{"formula": "Hf₂SnSiO₈", "sg": "No. 44", "xc": "RPBE", "remark": "doubtful: it includes the strain energy of another functional's geometry", "energy relative to the Cmm2 order [meV/atom]": -8.484}
{"formula": "ZrGe₂SiO₈", "sg": "No. 71", "xc": "LDA", "energy relative to the Cmm2 order [meV/atom]": 8.288}